DFT results

## Sr2N in R-3m, on the lattice of Ca2N
DFT-LDA results
density of states within about 0.2 eV of the Fermi level: 0.389 states/eV per atom
mean Fermi velocity: 3.865 10⁵ m/s

## B2 WMo
DFT (PBE) results
density of states within about 0.2 eV of the Fermi level: 0.520 states/eV per atom